Calculated properties

Q: What does r²SCAN give for CuPt6Co4Fe (space group Pmm2, no. 25)?
A: The average DOS within approximately ±0.4 eV of the Fermi level is 0.706 states/eV per atom, the spin polarisation in the vicinity of the Fermi level is -54.24 % and the maximum local spin moment is 3.250 μ_B.

Q: What does optB88-vdW give for Cu2TiO4 (space group Fd-3m) (on the lattice of Fe2TiO4) (remark: doubtful: the run may have ended in a false, metastable or unconverged electronic or spin state)?
A: The average DOS within approximately ±0.4 eV of the Fermi level is 1.006 states/eV per atom and the maximum local spin moment is 0.002 μ_B.

Q: What does rev-vdW-DF2 give for NiMgO2 (space group P4/mmm, no. 123)?
A: The average DOS within approximately ±0.4 eV of the Fermi level is 0.451 states/eV per atom, the spin polarisation in the vicinity of the Fermi level is -8.27 % and the maximum local spin moment is 0.298 μ_B.

Q: What does LDA give for W2TiMoTe8 (space group Pmm2)?
A: The average DOS within approximately ±0.4 eV of the Fermi level is 0.465 states/eV per atom.

Q: What does PBEsol give for La4AsTe7 (space group P-4m2, no. 115)?
A: The average DOS within approximately ±0.4 eV of the Fermi level is 0.211 states/eV per atom, the Hill-averaged shear modulus G_H is 31.03 GPa, the Young's modulus (Voigt–Reuss–Hill average) is 79.69 GPa, the c11 is 100.7 GPa, the c12 is 58.13 GPa and the c13 is 35.37 GPa.

Task: estimate the r²SCAN result for Bi2FeO6 (space group Pnnm, no. 58).
Answer: average DOS within approximately ±0.4 eV of the Fermi level 0.267 states/eV per atom, spin polarisation in the vicinity of the Fermi level 2.59 % and maximum local spin moment 2.275 μ_B

Q: What does LDA give for RuTiSi (space group Pnma, no. 62) (remark: doubtful: the average over energy may be far from the value at the Fermi level itself, and can even change the other way)?
A: The average DOS within approximately ±0.4 eV of the Fermi level is 0.600 states/eV per atom.

Q: What does HSE06 give for Al5GaNi6 (space group Cmmm, no. 65)?
A: The average DOS within approximately ±0.4 eV of the Fermi level is 0.310 states/eV per atom.

Task: estimate the PBEsol result for Fe6CrGe6 (space group P6/mmm, no. 191).
Answer: average DOS within approximately ±0.4 eV of the Fermi level 0.896 states/eV per atom, spin polarisation in the vicinity of the Fermi level -26.26 % and maximum local spin moment 2.977 μ_B

Q: What does r²SCAN give for Sn3Ge7C2 (space group Cm)?
A: The average DOS within approximately ±0.4 eV of the Fermi level is 0.275 states/eV per atom.

Task: estimate the HSE06 result for VCo3 (space group P63/mmc) (+3% biaxial strain in the (0001) plane).
Answer: average DOS within approximately ±0.4 eV of the Fermi level 0.363 states/eV per atom

Q: What does PBEsol give for VLiPO (space group Pmma, no. 51)?
A: The average DOS within approximately ±0.4 eV of the Fermi level is 0.614 states/eV per atom.

Q: What does rev-vdW-DF2 give for Sn3TiS4Se4 (space group Pm, no. 6) (-3% uniaxial deformation along [010])?
A: The average DOS within approximately ±0.4 eV of the Fermi level is 0.209 states/eV per atom, the total energy per atom referenced to zero strain is 6.663 meV/atom and the applied uniaxial stress (σ > 0 for tension) is -2.972 GPa.

Q: What does r2SCAN+SOC give for Mn4WNb (space group P-3m1, no. 164) (+3% equibiaxial strain in (0001), other strain components zero) (remark: doubtful: the average over energy may be far from the value at the Fermi level itself, and can even change the other way)?
A: The average DOS within approximately ±0.4 eV of the Fermi level is 1.382 states/eV per atom.

Task: estimate the rMS-RPBEl result for Fe4SiGe3 (space group Cm, no. 8) (ferromagnetic order).
Answer: average DOS within approximately ±0.4 eV of the Fermi level 0.567 states/eV per atom, spin polarisation in the vicinity of the Fermi level -32.25 % and maximum local spin moment 1.713 μ_B

Q: What does PBEsol give for Co2AgAl4 (space group R-3m) (no spin)?
A: The average DOS within approximately ±0.4 eV of the Fermi level is 0.679 states/eV per atom and the ΔE vs. the FM-initialized calculation is 18.90 meV per Co atom.

Task: estimate the PBEsol result for Ni6Sc4SiGe (space group P-3m1, no. 164) (+0.8% uniaxial deformation along [11-20]).
Answer: average DOS within approximately ±0.4 eV of the Fermi level 0.623 states/eV per atom, total energy per atom referenced to zero strain 0.658 meV/atom and applied uniaxial stress (σ > 0 for tension) 1.855 GPa

Task: estimate the revTPSS result for TaSn3S2Se6 (space group P3m1).
Answer: average DOS within approximately ±0.4 eV of the Fermi level 0.218 states/eV per atom

Q: What does HISS give for MoTaN2 (space group Pmm2, no. 25) (Pmm2-type order, 17% pairs of dissimilar atoms)?
A: The average DOS within approximately ±0.4 eV of the Fermi level is 0.281 states/eV per atom.

Task: estimate the optB86b-vdW result for CrTe (space group I-4m2, no. 119) (remark: not the ground state).
Answer: average DOS within approximately ±0.4 eV of the Fermi level 0.452 states/eV per atom and maximum local spin moment 3.530 μ_B
In experiments on CrTe (NiAs type, P63/mmc), the ordered moment is 2.45 μB (for Cr).

Q: What does OFR2 give for GaMoNb4 (space group P4/mcc, no. 124) (cell parameters taken from Hf4MoGa)?
A: The average DOS within approximately ±0.4 eV of the Fermi level is 1.180 states/eV per atom.

Q: What does r²SCAN give for simple cubic Si (initial space group R-3m)?
A: The average DOS within approximately ±0.4 eV of the Fermi level is 0.417 states/eV per atom.

Task: estimate the PBEsol+SOC result for Co7Rh5 (space group P3m1, no. 156).
Answer: average DOS within approximately ±0.4 eV of the Fermi level 1.229 states/eV per atom, maximum local spin moment 1.862 μ_B and largest orbital moment magnitude on any atom 0.091 μ_B

Task: estimate the LDA result for Sn3InAu10Co2 (space group Cm, no. 8) (ferromagnetic order).
Answer: average DOS within approximately ±0.4 eV of the Fermi level 0.643 states/eV per atom, spin polarisation in the vicinity of the Fermi level -36.44 % and maximum local spin moment 1.027 μ_B

Task: estimate the r²SCAN result for Cr3Se4 (space group R-3, no. 148).
Answer: average DOS within approximately ±0.4 eV of the Fermi level 0.692 states/eV per atom

Task: estimate the HSE06 result for SnVS3Se (space group Ima2, no. 46) (ε_biax = +1% in the (001) plane) (remark: doubtful: the cells may be in different spin or electronic states, so their differences needn't come from the stated change).
Answer: average DOS within approximately ±0.4 eV of the Fermi level 0.231 states/eV per atom, spin polarisation in the vicinity of the Fermi level 44.49 % and maximum local spin moment 1.310 μ_B

Task: estimate the LAK result for VTaSi6C8 (space group Pm, no. 6).
Answer: average DOS within approximately ±0.4 eV of the Fermi level 0.171 states/eV per atom, spin polarisation in the vicinity of the Fermi level 10.18 % and maximum local spin moment 0.917 μ_B

Task: estimate the vdW-DF-cx result for Al6NiPtTi4 (space group Imm2, no. 44) (ε_biax = +1% in the (001) plane).
Answer: average DOS within approximately ±0.4 eV of the Fermi level 0.719 states/eV per atom

Q: What does r²SCAN give for VCo4Ga3 (space group Cmcm)?
A: The average DOS within approximately ±0.4 eV of the Fermi level is 0.485 states/eV per atom, the spin polarisation in the vicinity of the Fermi level is 42.83 % and the maximum local spin moment is 0.771 μ_B.

Q: What does BEEF-vdW give for Co2Fe4Ti7 (space group C2/m, no. 12) (at a pressure of 12 GPa)?
A: The average DOS within approximately ±0.4 eV of the Fermi level is 1.162 states/eV per atom, the spin polarisation in the vicinity of the Fermi level is -9.99 % and the maximum local spin moment is 0.711 μ_B.

Q: What does PBEsol give for V6Zr2SiGe3 (space group C2, no. 5)?
A: The average DOS within approximately ±0.4 eV of the Fermi level is 0.914 states/eV per atom, the spin polarisation in the vicinity of the Fermi level is 5.24 % and the maximum local spin moment is 0.333 μ_B.

Task: estimate the r2SCAN+D3(BJ) result for BiNb2Te3 (space group P-3m1) (on the lattice of BiSb2Te3) (remark: doubtful: a control may not isolate what it is meant to, or may not be quite as described).
Answer: average DOS within approximately ±0.4 eV of the Fermi level 0.458 states/eV per atom